LiNi₂FeO₄ [P2/m]; HSE06; largest local moment: 3.97 μB; saturation magnetic polarisation Js: 0.00 T; energy of the lowest non-ferromagnetic order relative to the ferromagnetic state: -82 meV per magnetic atom
SrAg₂TiSe₄ [I222]; HSEsol; calculated direct gap Eg^dir: 0.61 eV; mass density: 5.53 g/cc
NaCrAs [P4/nmm]; r²SCAN; mass density: 4.22 g/cc; formation energy ΔEcp relative to the most competing phases: -18 meV atom⁻¹; cohesive energy per atom: 2.92 eV/atom; DOS at EF: 0.53 per eV per atom
Fe₂O₂(CO₃) [Imm2]; PBE; calculated direct gap Eg^dir: 1.21 eV